When gaseous BClBr (name: bromochloroboron) is calculated with binary-encounter-Bethe (BEB) theory on Hartree-Fock orbitals with an ωB97M-V threshold (remark: not checked against measurements), the electron-impact total ionization cross section (TICS) at 70 eV is 8.70 Å², the electron-impact total ionization cross section (TICS) at 100 eV is 8.25 Å², the electron-impact total ionization cross section (TICS) at 200 eV is 6.27 Å², the electron-impact total ionization cross section (TICS) at 500 eV is 3.55 Å² and the electron-impact total ionization cross section (TICS) at 1000 eV is 2.12 Å².
When SiCl4 adsorbed on a bare TiSi2 (C54) (001) slab (0.64 intact molecules per nm²) is calculated with optB88-vdW (remark: the thin slab distorts; the surface is metastable, as it has a lower form; at best metastable, as a reacted form is lower in r2SCAN+rVV10), the shortest bond from adsorbate Cl to surface Ti is 2.76 Å.
We ran harmonic transition-state theory on optB88-vdW//rev-vdW-DF2 on the reaction Rh(cyclo[CH2CH2CHCHCH2CHCHCH])(Cp)* → Rh(Cp)* + cyclo[CH2CH2CHCHCH2CHCHCH]* on Rh(111) (remark: the same calculation in rev-vdW-DF2 missed its lab check on barriers; close to its periodic image, so may depend on the cell's size; DFT didn't follow the whole path; the saddle is mainly another motion than the bond's breaking) and found that its log10 of the site-normalized backward rate constant in s⁻¹ at unit coverages, 300 °C is 0.9.
We ran HSE06 on wurtzite-type AlN with yttrium on 16.7% of the cation sites, filling adjoining basal planes sequentially (relaxed lattice, Al40Y8N48 simulation cell, single ferroelectric domain) (remark: not checked against measurements) and found that its piezoelectric stress constant e33 is 1.33 C/m2, its piezoelectric stress constant e31 is -0.46 C/m2, its piezoelectric stress constant e15 is -0.60 C/m2 and its thin-film piezoelectric stress constant e31,f (clamped) is -0.95 C/m2.
When random bcc W0.5V0.5 at a shear displacement of b/2 on the (110) plane (b = 1/2[1-11]) (in the absence of segregation) is calculated with r²SCAN (remark: rough), the dilation normal to the fault plane is 0.17 Å.
When the reaction SiCl2(g) + H* → SiHCl2* (insertion in a surface bond) at a surface C atom on hydrogen-terminated 4H-SiC(000-1) surface (surface cell area 0.98 nm²) is calculated with RPBE//r2SCAN+rVV10 (remark: not checked against measurements), the activation barrier relative to the adsorbed state is 2.09 eV, the transition state energy with respect to the isolated reactants is 2.26 eV, the reverse activation barrier E_a(rev) is 3.16 eV and the effective energy barrier (largest climb from any state to any later state on the path) is 2.26 eV.
We ran r²SCAN on an O atom (bonded to 1 In, 1 Ga and 1 Zn; 3.02 Å from the defect) at interstitial H (charge -1; as H on metal; nearest metals Zn at 1.6 Å, In at 2.1 Å, Zn at 2.1 Å, Ga at 3.0 Å and In at 3.2 Å) in underdense amorphous InGaZnO4 of density 4.75 g/cm³ (remark: such values missed their lab check; a learned potential made the glass; usually not the lowest form at this charge) and found that its C_Q (e²qQ/h) of ¹⁷O is 4.03 MHz and its EFG asymmetry parameter η is 0.33.
We ran r2SCAN+rVV10 on an F atom (in C2F3O; bonded to C; one of 3 alike) of reacted CF3COOH (split into OH (on Co and Si) and C2F3O (on Co and Si)) on clean Si-Co-Si trilayer-terminated CoSi2(111) (coverage 0.91 × 10¹⁴ cm⁻²) (remark: other products may be lower) and found that its F–C bond length is 1.34 Å and its height h above the top non-H atom of the adsorbate-free slab is 3.2 Å.
When a Zr atom (bonded to 5 O at 1.96 to 2.19 Å; 0.7 Å into the amorphous SiO2 from the SiO2/ZrO2 interface nearest the channel's upper face) in a stack of ZrO2/SiO2 bilayer on (001) silicon is calculated with r2SCAN ΔSCF on HSE06 geometries (remark: atoms' shifts narrowly missed their lab check; one small model of the interface; a final state kept from drawing electrons into an empty level; includes this model's interface dipole), the Zr 3d binding energy shift relative to the average inside the amorphous ZrO2 is 0.65 eV.
We ran r²SCAN on the F-43m GaAs host with beryllium incorporated at 3.12% of the gallium lattice positions (6.9×10²⁰ cm⁻³) (periodic charge-neutral doping, pristine r2SCAN lattice constants, SOC not included) (remark: not checked against measurements) and found that its ε_v − ε_F for the undoped host with a jellium background at matched hole concentration is 0.224 eV.
We ran LDA on perovskite-type SrTiO3 in which hafnium replaces 1 of the titanium atoms in 4 formula units ((001) epitaxial film at a biaxial misfit strain of +1%, P1 phase) (remark: not checked against measurements; for one orientation of the dopants) and found that its ΔE_strain relative to the unstrained structure is 19.9 meV per formula unit and its ½(σ_11 + σ_22) in the film plane (positive when tensile) is 3.2 GPa.
When C2H2 on NH-terminated TiN(111), with 1 ML NH in the next-layer N sites (1.08 intact molecules per nm²) is calculated with rev-vdW-DF2 (remark: an idealized termination), the shortest bond from adsorbate C to surface N is 1.40 Å.
When O/TiSi(210) (atomic adlayer, Si-terminated substrate, b < c < a) (0.97 nm² surface supercell) is calculated with RPBE//rev-vdW-DF2 (remark: not checked against measurements; the surface itself rearranges; may be far too high, as forms that rebuild the surface were set aside; the thin slab's top layer has slid), the E_f per adsorbate at 21.5 nm⁻² (average, referenced to O2(g)) is -3.10 eV.
We ran HSE06 on L21 AlPd2Zr (r²SCAN geometry) (remark: the lattice has imaginary phonons at 295 K in one or more functionals) and found that its ρ₀λ product (constant mean free path approximation) is 11.5 ×10⁻¹⁶ Ω m².
When w-GaN:Gd with Gd at 41.7% of cation sites (no applied stress, one quasirandom Ga28Gd20N48 supercell, single-domain homogeneous reversal by way of the h-BN-type structure) is calculated with LDA (remark: the same calculation in r2SCAN+rVV10 missed its lab check; real films switch at far lower fields), the intrinsic coercive field from the maximum slope of the switching path, forward is 21.7 MV/cm and the intrinsic E_c from the steepest slope of the path (backward) is 24.1 MV/cm.
When a defect pair of P replacing Ge and F at an interstitial site (P_Ge–F_i) in zinc-blende GeSi (ordered alloy, lowest-energy configuration for each charge state) is calculated with r²SCAN (remark: not checked against measurements), the principal value of the isotropic elastic dipole tensor, P, for q = 0 (positive = expansive) is 1.5 eV.